Calculated properties

crystal, symmetry, functional, result
rhombohedral Li7NbO6, #146, DFT-r2SCAN, effective mass of electrons 4.50 m₀
YPt2In7, I4/mmm, DFT-r2SCAN, imaginary part of the dielectric constant due to interband transitions at 0.5 eV 115; imaginary part of the dielectric constant due to interband transitions at 0.75 eV 79; imaginary part of the dielectric constant due to interband transitions at 1 eV 39; imaginary part of the dielectric constant due to interband transitions at 1.25 eV 22; imaginary part of the dielectric constant due to interband transitions at 1.5 eV 18; imaginary part of the dielectric constant due to interband transitions at 2 eV 20
trigonal Zn7Ga4Al, #164, DFT-r2SCAN, average Zn Bader charge -0.04 e; average Ga Bader charge -0.07 e; average Al Bader charge 0.56 e
monoclinic Ag3SnSb, #11, DFT-r2SCAN, V_zz(Sn) 6.38 ×10²¹ V/m²; Sn-site field-gradient asymmetry parameter 0.55; V_zz(Sb) 6.75 ×10²¹ V/m²; Sb-site field-gradient asymmetry parameter 0.63; absolute value of the nuclear quadrupole coupling constant of antimony 88.7 MHz; highest ν_NQR(Sb) 25.0 MHz
Mg(NH3)2Cl2, Imma, r2SCAN+rVV10, shear modulus μ 12.1 GPa; E-modulus 31.1 GPa; lateral contraction ratio ν 0.29; theoretical density 1.77 g cm⁻³; K 24.5 GPa; elastic anisotropy (universal index) 0.79
CaAl2Ge2O8, P-3, DFT-r2SCAN, elastic constant C15 6.9 GPa
orthorhombic Sc5TiIn2, #38, DFT-r2SCAN, PDOS(E_F) of scandium 3d orbitals per eV per atom of Sc 0.55; PDOS(E_F) of titanium 3d orbitals per eV per atom of Ti 0.27; PDOS(E_F) of indium 5s orbitals per eV per atom of In 0.003; PDOS(E_F) of indium 5p orbitals per eV per atom of In 0.10
Sr2ZrO2S2, I4/mmm, DFT-r2SCAN, effective mass of electrons 0.96 m₀